Simulation summary

Formula, Symmetry, Case, Theory, Average DOS within approximately ±0.2 eV of the Fermi level [states/eV per atom]
SrAuSn2, Cmcm, +1% uniaxial strain along [100], vdW-DF3-opt1, 0.360